First-principles data

crystal  space group  method  result
tetragonal Ac<sub>2</sub>HgO<sub>2</sub>  I4/mmm  r2SCAN+rVV10  electric field gradient V<sub>zz</sub> at Hg 47.0 ×10²¹ V/m²; EFG asymmetry (Hg) 0.00; abs(C<sub>Q</sub>) for Hg 440 MHz; max. NQR freq. (Hg) 220 MHz
orthorhombic Dy<sub>3</sub>Pt<sub>2</sub>Ga<sub>9</sub>  Immm  r²SCAN  electric field gradient V<sub>zz</sub> at Pt -1.12 ×10²¹ V/m²; EFG asymmetry (Pt) 0.46
cubic EuIrP  P2<sub>1</sub>3  r²SCAN  electric field gradient V<sub>zz</sub> at Eu -0.31 ×10²¹ V/m²; abs(C<sub>Q</sub>) for Eu 6.77 MHz; max. NQR freq. (Eu) 2.03 MHz; electric field gradient V<sub>zz</sub> at Ir 34.2 ×10²¹ V/m²; EFG asymmetry (Ir) 0.00
orthorhombic TiIrAu  Cmcm  r²SCAN  electric field gradient V<sub>zz</sub> at Ir -10.9 ×10²¹ V/m²; EFG asymmetry (Ir) 0.52
monoclinic IrBr<sub>2</sub>Cl  C2/m  r2SCAN+rVV10  electric field gradient V<sub>zz</sub> at Ir 3.35 ×10²¹ V/m²; EFG asymmetry (Ir) 0.19; abs(C<sub>Q</sub>) for Ir 66.2 MHz; max. NQR freq. (Ir) 33.3 MHz
Os2Al3  I4/mmm  r²SCAN  electric field gradient V<sub>zz</sub> at Os -8.18 ×10²¹ V/m²; EFG asymmetry (Os) 0.00; abs(C<sub>Q</sub>) for Os 170 MHz; max. NQR freq. (Os) 85.0 MHz
tetragonal TiFeCo<sub>2</sub>Ir<sub>2</sub>Ga<sub>2</sub>  P-4m2  r²SCAN  electric field gradient V<sub>zz</sub> at Ir -4.15 ×10²¹ V/m²; EFG asymmetry (Ir) 0.90; abs(C<sub>Q</sub>) for Ir 81.9 MHz; max. NQR freq. (Ir) 46.1 MHz
tetragonal Cs<sub>4</sub>Au<sub>2</sub>Te  I-42d  r²SCAN  electric field gradient V<sub>zz</sub> at Au 1.78 ×10²¹ V/m²; EFG asymmetry (Au) 0.88
ZrAu4  I4/m  r²SCAN  electric field gradient V<sub>zz</sub> at Au -5.38 ×10²¹ V/m²; EFG asymmetry (Au) 0.03
hexagonal Sc<sub>4</sub>Pt<sub>2</sub>Sn  P6<sub>3</sub>/mmc  r²SCAN  electric field gradient V<sub>zz</sub> at Pt 12.5 ×10²¹ V/m²; EFG asymmetry (Pt) 0.00
orthorhombic CsLaHgTe<sub>3</sub>  Cmcm  r2SCAN+rVV10  electric field gradient V<sub>zz</sub> at Hg -14.7 ×10²¹ V/m²; EFG asymmetry (Hg) 0.36; abs(C<sub>Q</sub>) for Hg 138 MHz; max. NQR freq. (Hg) 70.5 MHz
orthorhombic Fe<sub>2</sub>NiIr  Pmmm  r²SCAN  electric field gradient V<sub>zz</sub> at Ir 17.4 ×10²¹ V/m²; EFG asymmetry (Ir) 0.28; abs(C<sub>Q</sub>) for Ir 344 MHz; max. NQR freq. (Ir) 174 MHz